V_O + H near the interface of a-ZrO2 on a-SiO2, 0.3 Å into the amorphous ZrO2 from interface 1
functional: HISS
remark: one site in one model; shallow levels aren't counted; the passivant doesn't stay bonded at the defect; includes a wider rearrangement of the stack; its depth differs with its charge
stable charge with the Fermi level at the VBM of amorphous ZrO2: 3 e
stable charge with the Fermi level at the CBM of amorphous ZrO2: -1 e